Calculated properties

According to DFT-LDA, polar orthorhombic (Pca21) Hf$_{0.5}$Zr$_{0.5}$O$_2$ with Ce on 6.25% of the cation sites ((001) film at -1% biaxial strain, one quasi-random Hf15Zr15Ce2O64 cell, uniform polarization reversal through the tetragonal structure) (remark: not checked against measurements) has an energy barrier to polarisation reversal, ΔE$_b$ of 42.8 meV per formula unit, an energy difference between the reversed and initial states at fixed dopant positions of 2.7 meV per formula unit and a c-axis spontaneous polarization, half the polarization change on switching of 56.0 μC/cm2. According to ωB97M-V//PBE0-D3(BJ), the gas-phase reaction ZnMe(nBu) → ZnHMe + C4H8 (C4H8: 1-butene) (remark: not checked against measurements) has a one-step enthalpy of the transition state relative to the reactants at 298 K of 180.5 kJ/mol, a one-step activation free energy at 298 K and 1 bar of 185 kJ/mol, a one-step activation free energy at 500 K and 1 bar of 188 kJ/mol and a one-step activation free energy at 700 K and 1 bar of 190 kJ/mol. At the PBEsol + transition-state theory with r2SCAN vibrations level, yttrium monosilicide (Cmcm) (0.2 at.% excess Y) (remark: the same calculation in r2SCAN missed its lab check on diffusion in compounds; a lower path may exist) shows an Arrhenius activation energy of the a-axis net-transport diffusion coefficient (not the tracer one) of Si at 300 °C of 3.64 eV, a log10 D_Si (cm²/s) at 100 °C, ∥ a, net transport, not tracer of -51.1, a log10 D_Si (cm²/s) at 300 °C, ∥ a, net transport, not tracer of -34.0 and a log10 D_Si (cm²/s) at 400 °C, ∥ a, net transport, not tracer of -29.2. According to PBEsol on r2SCAN+rVV10 geometries, a free-standing (110) film of 8 cation layers cut from cubic (Fm-3m) HfO2 (bare) (remark: not checked against measurements) has an energy of the uncleaved crystal above the bulk monoclinic phase (space group P21/c) of 203.4 meV per cation. At the rev-vdW-DF2 level, an adlayer of MoCp on Mo(111) (1.2 nm² cell) (remark: a forced packing, past saturation) shows a work function at a coverage of 4.2 per nm² of 3.58 eV, an average Bader charge per adsorbate at a coverage of 4.2 nm⁻² of -0.26 e, a work function at a coverage of 5.8 per nm² of 4.49 eV and an average Bader charge per adsorbate at a coverage of 5.8 nm⁻² of -0.20 e. At the r2SCAN+rVV10 level, the reaction HF(g) → HF(surface, split or whole) on originally adsorbate-free Si(100) with buckled dimer rows in p(2×2) order, with 1.7 HF nm⁻² added by adsorption (1.18 nm² cell) (remark: this method missed its lab check on metals) shows an avg. reaction energy, zero to current coverage of -3.14 eV and a mean energy of reaction for raising the coverage from 0.8 per nm² to this value of -3.17 eV. According to r²SCAN, an O atom (bonded to 1 Ga and 3 Zn; 3.84 Å from the defect) at interstitial H (charge -1; as H on metal; nearest metals Zn at 1.7 Å, Zn at 1.8 Å, Ga at 2.2 Å, Zn at 2.9 Å and Zn at 3.1 Å) in amorphous multicomponent oxide with In, Ga and Zn cations in a mole ratio of 1:1:2 (remark: such values missed their lab check; a learned potential made the glass; usually not the lowest form at this charge; includes a lasting rearrangement of the glass) has an electric quadrupole coupling constant C_Q of the O-17 nucleus of 2.18 MHz and a quadrupolar asymmetry parameter η$_Q$ of 0.59. At the RPBE//rev-vdW-DF2 level, RuO(CH$_2$CHCHCH$_2$) adsorbed on the Ru(10-15) surface (remark: the same calculation in rev-vdW-DF2 missed its lab check; a bond is so stretched that an adsorbate may be little more than its pieces) shows a formation energy relative to Ru(s), CH$_4$(g), H$_2$O(g) and H$_2$(g) of 3.65 eV.